When a coherent epitaxial W layer on clean TiC(100) (2 atomic layers) is calculated with r²SCAN+rVV10, the work function (WF) is 4.35 eV, the shortest interfacial bond length to substrate C is 2.08 Å, the mean Bader charge per first-layer atom is 0.34 e, the absolute Hirshfeld spin moment per atom of the top layer is 0.13 Bohr magnetons and the d-band centre of the outermost atomic layer, referenced to the Fermi energy is 0.31 eV.
We ran r²SCAN+rVV10 on Cl adsorbed on clean Cu(111), coverage 4.6 nm⁻² (cell area 0.66 nm²) (remark: this method missed its lab check on level shifts) and found that its work function (WF) is 5.23 eV and its Δφ vs. the unmodified surface is 0.29 eV.
We ran DFT (r2SCAN) on a substrate-free layer, 1.21 nm thick, parallel to the (110) plane of AlNi (space group Pm$\bar{3}$m) (6-atomic-layer slab, ordered O adsorption on the top side at a coverage of 8.6 × 10¹⁴ atoms/cm²) (remark: this method missed its lab check on elements' work functions) and found that its electron work function W, mean of the top and bottom sides is 5.24 eV.
When a clean Ni(100) slab (cell area 0.96 nm²) is calculated with rev-vdW-DF2//r²SCAN+rVV10, the work function (WF) is 5.19 eV.